DFT results

At the r2SCAN level, NiAs-type TiSe (P63/mmc) shows an average QTAIM charge of Ti of 1.37 e and an average QTAIM charge of Se of -1.37 e.
According to r2SCAN, tetragonal RhFeTi₆ (I4/mmm, no. 139) has an average QTAIM charge of Ti of 0.53 e, an average QTAIM charge of Fe of -1.20 e and an average QTAIM charge of Rh of -2.00 e.
At the r2SCAN level, monoclinic AlAgLa₃ (C2/m, no. 12) shows an average QTAIM charge of La of 0.90 e, an average QTAIM charge of Ag of -1.36 e and an average QTAIM charge of Al of -1.34 e.
At the r2SCAN level, tetragonal InRu₃Y₄ (P4/mmm, no. 123) shows an average QTAIM charge of Y of 1.52 e, an average QTAIM charge of Ru of -1.69 e and an average QTAIM charge of In of -1.00 e.
According to r2SCAN, Ag3SF (R3) has an average QTAIM charge of Ag of 0.47 e, an average QTAIM charge of S of -0.65 e and an average QTAIM charge of F of -0.77 e.
At the r2SCAN level, orthorhombic Ga₃PtNi₄ (Pmma, no. 51) shows an average QTAIM charge of Ni of -0.10 e, an average QTAIM charge of Pt of -0.85 e and an average QTAIM charge of Ga of 0.42 e.
At the r2SCAN+rVV10 level, monoclinic ULa₂Rb₂S₆ (C2/m, no. 12) shows an average QTAIM charge of Rb of 0.82 e, an average QTAIM charge of La of 1.92 e, an average QTAIM charge of U of 2.14 e and an average QTAIM charge of S of -1.27 e.
According to r2SCAN, tetragonal TbPS₄ (I4₁/acd, no. 142) has an average QTAIM charge of Tb of 2.01 e, an average QTAIM charge of P of 1.67 e and an average QTAIM charge of S of -0.92 e.
At the r2SCAN+rVV10 level, C18H8Cl2F3N5O2 (P-1) shows an average QTAIM charge of C of 0.34 e, an average QTAIM charge of H of 0.11 e, an average QTAIM charge of O of -0.49 e, an average QTAIM charge of N of -0.73 e, an average QTAIM charge of Cl of -0.19 e and an average QTAIM charge of F of -0.68 e.
At the r2SCAN+rVV10 level, triclinic C₁₀H₁₁N₃O₅ (P1̄, no. 2) shows an average QTAIM charge of C of 0.41 e, an average QTAIM charge of H of 0.27 e, an average QTAIM charge of O of -0.95 e and an average QTAIM charge of N of -0.77 e.
According to r2SCAN+rVV10, triclinic IBr₄ (P1, no. 1) has an average QTAIM charge of I of 0.54 e and an average QTAIM charge of Br of -0.13 e.
According to r2SCAN+rVV10, rhombohedral InTlNa₂I₆ (R3, no. 146) has an average QTAIM charge of Na of 0.87 e, an average QTAIM charge of Tl of 0.59 e, an average QTAIM charge of In of 1.25 e and an average QTAIM charge of I of -0.59 e.
At the r2SCAN level, orthorhombic CoGd₃ (Pnma, no. 62) shows an average QTAIM charge of Gd of 0.67 e and an average QTAIM charge of Co of -2.00 e.
At the r2SCAN level, rhombohedral Y₈CO₄N₃ (R3̄m, no. 166) shows an average QTAIM charge of Y of 1.84 e, an average QTAIM charge of C of -2.35 e, an average QTAIM charge of O of -1.56 e and an average QTAIM charge of N of -2.04 e.
At the r2SCAN+rVV10 level, rhombohedral In₃CaTl₃I₈ (R3̄m, no. 166) shows an average QTAIM charge of Tl of 0.58 e, an average QTAIM charge of Ca of 1.52 e, an average QTAIM charge of In of 0.64 e and an average QTAIM charge of I of -0.65 e.
At the r2SCAN+rVV10 level, C12H12O3 (P-1) shows an average QTAIM charge of C of 0.19 e, an average QTAIM charge of H of 0.10 e and an average QTAIM charge of O of -1.18 e.
According to r2SCAN+rVV10, orthorhombic C₅H₉O₄PS (Pna2₁, no. 33) has an average QTAIM charge of C of 0.34 e, an average QTAIM charge of H of 0.13 e, an average QTAIM charge of P of 3.41 e, an average QTAIM charge of O of -1.31 e and an average QTAIM charge of S of -1.07 e.
At the r2SCAN+rVV10 level, tetragonal K₂CaZr(C₂O₄)₄·8H₂O (I4̄, no. 82) shows an average QTAIM charge of K of 0.89 e, an average QTAIM charge of Ca of 1.66 e, an average QTAIM charge of Zr of 2.74 e, an average QTAIM charge of H of 0.62 e, an average QTAIM charge of C of 1.75 e and an average QTAIM charge of O of -1.25 e.
At the r2SCAN+rVV10 level, triclinic C₆H₂₀N₆O₈Pt (P1̄, no. 2) shows an average QTAIM charge of Pt of 0.79 e, an average QTAIM charge of C of 0.20 e, an average QTAIM charge of O of -0.63 e, an average QTAIM charge of N of -0.31 e and an average QTAIM charge of H of 0.24 e.
According to r2SCAN, orthorhombic Cu₃As (Pmmn, no. 59) has an average QTAIM charge of Cu of 0.16 e and an average QTAIM charge of As of -0.49 e.
According to r2SCAN+U, monoclinic KCe(SO₄)₂·H₂O (P2₁/c, no. 14) has an average QTAIM charge of K of 0.91 e, an average QTAIM charge of Ce of 2.34 e, an average QTAIM charge of H of 0.63 e, an average QTAIM charge of S of 4.08 e and an average QTAIM charge of O of -1.41 e.
According to r2SCAN+rVV10, triclinic C₁₆H₁₅N₃O₂S (P1̄, no. 2) has an average QTAIM charge of C of 0.08 e, an average QTAIM charge of H of 0.09 e, an average QTAIM charge of O of -1.38 e, an average QTAIM charge of N of -1.02 e and an average QTAIM charge of S of 3.20 e.
At the r2SCAN level, tetragonal Sn₂AgCa (I4/mmm, no. 139) shows an average QTAIM charge of Ca of 1.34 e, an average QTAIM charge of Ag of -0.52 e and an average QTAIM charge of Sn of -0.41 e.
At the r2SCAN level, monoclinic Au₂CsF₇ (C2/c, no. 15) shows an average QTAIM charge of Cs of 0.96 e, an average QTAIM charge of Au of 1.55 e and an average QTAIM charge of F of -0.58 e.
According to r2SCAN, tetragonal Nb₂La₂O₅S₂ (I4/mmm, no. 139) has an average QTAIM charge of La of 2.00 e, an average QTAIM charge of Nb of 2.46 e, an average QTAIM charge of O of -1.27 e and an average QTAIM charge of S of -1.30 e.
According to r2SCAN, orthorhombic Pt₇La₄ (C222, no. 21) has an average QTAIM charge of La of 1.64 e and an average QTAIM charge of Pt of -0.94 e.
At the r2SCAN level, tetragonal SnSc₅S₄ (I4/m, no. 87) shows an average QTAIM charge of Sc of 1.62 e, an average QTAIM charge of Sn of -1.72 e and an average QTAIM charge of S of -1.59 e.
At the r2SCAN+rVV10 level, monoclinic AgNa₅I₆ (C2/m, no. 12) shows an average QTAIM charge of Na of 0.86 e, an average QTAIM charge of Ag of 0.43 e and an average QTAIM charge of I of -0.79 e.
At the r2SCAN level, triclinic Pt₂SrO₄ (P1̄, no. 2) shows an average QTAIM charge of Sr of 1.64 e, an average QTAIM charge of Pt of 1.18 e and an average QTAIM charge of O of -1.00 e.
At the r2SCAN level, tetragonal Zn₈Ca (I4/mmm, no. 139) shows an average QTAIM charge of Ca of 1.26 e and an average QTAIM charge of Zn of -0.16 e.
According to r2SCAN+rVV10, monoclinic C₁₄H₂F₁₀N₂ (P2₁/c, no. 14) has an average QTAIM charge of C of 0.57 e, an average QTAIM charge of H of 0.12 e, an average QTAIM charge of N of -0.80 e and an average QTAIM charge of F of -0.66 e.
At the r2SCAN level, orthorhombic AuRh₅Y₆ (Cmmm, no. 65) shows an average QTAIM charge of Y of 1.63 e, an average QTAIM charge of Rh of -1.64 e and an average QTAIM charge of Au of -1.58 e.